Computed values

formula	space group	case	functional	remark	result
monoclinic Sn$_4$S$_3$Te	No. 12	lattice fixed to that of Pb$_4$S$_3$Te	DFT-HSE06	-	calculated band gap 0.2 eV
tetragonal ZrTiPt$_2$Si$_2$	No. 115	-	DFT-r2SCAN	without LO-TO splitting	top optical phonon 355 cm⁻¹
tetragonal Li$_2$BeSiTe$_4$	No. 82	at 4 GPa	SG4	-	mean electronic relative permittivity 7.566; long-wavelength refractive index (mean over directions) 2.751; birefringence (extraordinary less ordinary index) 0.068
tetragonal CuAlSnSe$_4$	No. 82	-	DFT (LDA)	-	volume 24 Å³ per atom
orthorhombic Al$_2$PAsO$_8$	No. 65	-	DD-r²SCANH	-	calculated band gap 5.7 eV
Ca2SeF2	Fmmm	-	WC	-	volume 17 Å³ per atom
cubic HfCo$_2$In	No. 225	-	DFT-r2SCAN	without LO-TO splitting	top optical phonon 209 cm⁻¹
tetragonal CuCd$_2$AlSe$_4$	No. 121	-	DFT-PBEsol	-	lowest optical phonon at the zone centre (negative if imaginary) 49.56 cm⁻¹; mean lattice thermal conductivity at 300 K 4.066 W/(m K); lattice thermal conductivity across the c axis at 300 K 4.216 W/(m K); lattice thermal conductivity along the c axis at 300 K 3.768 W/(m K); mean lattice thermal conductivity at 300 K with a single isotope of each element 4.111 W/(m K)
IrPt3	I4/mmm	-	LDA+SOC	-	density of states within about 0.2 eV of the Fermi level 1.539 states/eV per atom; mean Fermi velocity 3.050 10⁵ m/s
orthorhombic LaReSi$_2$	No. 63	lattice fixed to that of LaMnSi$_2$	DFT-r2SCAN	-	lowest optical phonon at the zone centre (negative if imaginary) 75.28 cm⁻¹
rhombohedral Hf$_3$S$_5$Te	No. 146	-	r²SCAN+D3(BJ)	-	volume 24 Å³ per atom
trigonal NiSe$_2$	No. 164	+2.4% biaxial strain parallel to (0001)	mBEEF	-	density of states within about 0.2 eV of the Fermi level 0.451 states/eV per atom; mean Fermi velocity 4.733 10⁵ m/s